Formula, System, Functional, Remark, Result
amorphous Ga-Zn oxide (Ga:Zn = 5:1), "O atom (bonded to 2 Ga and 1 Zn; 2.57 Å from the defect) at an O vacancy with two H 2.7 and 4.2 Å away (charge +2; as one H on metal and a hydroxyl; the missing O was bonded to 3 Ga; the metals nearest to the vacant site are Ga at 2.0 Å, Ga at 2.1 Å, Ga at 2.4 Å, Ga at 2.8 Å and Ga at 3.4 Å)", r2SCAN, such values missed their lab check; a learned potential made the glass, quadrupole coupling C_Q of ¹⁷O -5.33 MHz; field-gradient asymmetry η 0.84
In-Zn-O in the amorphous phase (In:Zn at. ratio 5:1), "O atom (bonded to 3 In; 2.24 Å from the defect) at an O vacancy (charge +2; the missing O was bonded to 3 In; nearest metals In at 2.5 Å, In at 2.6 Å, In at 2.6 Å, In at 3.4 Å and In at 3.4 Å)", HSE06 on r2SCAN geometries, "such values missed their lab check; a learned potential made the glass; the sign means little, as η is near 1", quadrupole coupling C_Q of ¹⁷O 2.86 MHz
Ga-Zn-O in the amorphous phase (Ga:Zn at. ratio 1:5), "O atom (bonded to 1 Ga and 2 Zn; 1.83 Å from the defect) at interstitial H (charge +1; as a hydroxyl; nearest metals Zn at 2.4 Å, Ga at 2.5 Å, Zn at 2.6 Å, Ga at 2.6 Å and Zn at 2.8 Å)", HSE06 on r2SCAN geometries, such values missed their lab check; a learned potential made the glass, quadrupole coupling C_Q of ¹⁷O 3.68 MHz
"amorphous mixed oxide of indium, gallium and zinc in the atomic proportions 1:2:1", "O atom (bonded to 1 In, 1 Ga and 1 Zn; 2.38 Å from the defect) at an O vacancy holding two H (charge +2; as one H on metal and a hydroxyl; the missing O was bonded to 2 In, 1 Ga and 1 Zn; nearest metals Zn at 2.0 Å, In at 2.2 Å, In at 2.3 Å, Ga at 2.5 Å and In at 3.4 Å)", HSE06 on r2SCAN geometries, "such values missed their lab check; a learned potential made the glass; the sign means little, as η is near 1", quadrupole coupling C_Q of ¹⁷O -4.15 MHz
amorphous In-Ga-Zn oxide (In:Ga:Zn = 2:3:1), "O atom (bonded to 2 Ga and 1 Zn; 3.21 Å from the defect) at an O vacancy holding two H (charge +2; as one H on metal and a hydroxyl; the missing O was bonded to 1 In, 2 Ga and 1 Zn; nearest metals Ga at 1.8 Å, Ga at 2.3 Å, In at 2.4 Å, Zn at 2.8 Å and Ga at 3.4 Å)", HSE06 on r2SCAN geometries, such values missed their lab check; a learned potential made the glass, quadrupole coupling C_Q of ¹⁷O 5.88 MHz
In-Zn-O in the amorphous phase (In:Zn at. ratio 1:5), "O atom (bonded to 3 In and 1 Zn; 2.44 Å from the defect) at an O vacancy (charge +2; the missing O was bonded to 2 In and 2 Zn; nearest metals Zn at 2.3 Å, Zn at 2.4 Å, In at 2.4 Å, In at 2.7 Å and Zn at 2.9 Å)", r2SCAN, such values missed their lab check; a learned potential made the glass, quadrupole coupling C_Q of ¹⁷O -2.62 MHz; field-gradient asymmetry η 0.46
In-Ga-O in the amorphous phase (In:Ga at. ratio 1:5), "O atom (bonded to 3 Ga at 1.82 to 1.94 Å), pristine, quenched model 6", r2SCAN with semicore states, such values missed their lab check; a learned potential made the glass, quadrupole coupling C_Q of ¹⁷O 5.99 MHz
In-Zn-O in the amorphous phase (In:Zn at. ratio 2:1), "O atom (bonded to 2 In and 2 Zn; 3.26 Å from the defect) at an O vacancy (charge +2; the missing O was bonded to 1 In and 3 Zn; nearest metals Zn at 1.9 Å, Zn at 2.3 Å, Zn at 2.4 Å, In at 2.5 Å and In at 3.3 Å)", r2SCAN, such values missed their lab check; a learned potential made the glass, quadrupole coupling C_Q of ¹⁷O 1.87 MHz; field-gradient asymmetry η 0.71
amorphous In-Ga-Zn oxide (In:Ga:Zn = 3:1:2), "O atom (bonded to 3 In and 1 Zn; 2.89 Å from the defect) at an O vacancy (charge 0; the missing O was bonded to 3 In and 1 Ga; nearest metals In at 1.5 Å, Ga at 1.8 Å, In at 2.3 Å, In at 2.4 Å and Zn at 3.0 Å)", LAK on r2SCAN geometries, such values missed their lab check; a learned potential made the glass; it may ionize in a larger cell, quadrupole coupling C_Q of ¹⁷O -3.17 MHz
amorphous In-Ga oxide (In:Ga = 3:1), "O atom (neighbours Ga at 1.98 Å (which has 5 O), In at 2.19 Å (4 O), In at 2.26 Å (6 O), In at 2.30 Å (5 O); 2.63 Å from the defect) at an O vacancy holding one H (charge +1; as H on metal; the missing O was bonded to 3 In and 1 Ga; nearest metals In at 2.1 Å, In at 2.1 Å, Ga at 2.4 Å, In at 2.6 Å and In at 3.6 Å)", r2SCAN, such values missed their lab check; a learned potential made the glass, quadrupole coupling C_Q of ¹⁷O -1.47 MHz; field-gradient asymmetry η 0.51
amorphous InGaZnO4 of low density (5.53 g/cm³), "O atom (bonded to 3 In and 1 Zn; 2.70 Å from the defect) at an O vacancy with one H 2.5 Å away (charge -1; as H on metal; the missing O was bonded to 4 In; the metals nearest to the vacant site are In at 1.9 Å, In at 2.0 Å, In at 2.5 Å, In at 2.7 Å and Ga at 3.6 Å)", LAK on r2SCAN geometries, "such values missed their lab check; a learned potential made the glass; metals trap two of the electrons, and in HSE06 such forms are almost never as stable as charge +1; includes a lasting rearrangement of the glass", quadrupole coupling C_Q of ¹⁷O 0.67 MHz
Ga-Zn-O in the amorphous phase (Ga:Zn at. ratio 1:2), "O atom (bonded to 3 Zn; 3.40 Å from the defect) at an O vacancy (charge +2; the missing O was bonded to 2 Ga and 1 Zn; nearest metals Zn at 2.8 Å, Ga at 2.9 Å, Ga at 3.0 Å, Zn at 3.0 Å and Ga at 3.3 Å)", LAK on r2SCAN geometries, such values missed their lab check; a learned potential made the glass; includes a lasting rearrangement of the glass, quadrupole coupling C_Q of ¹⁷O 3.64 MHz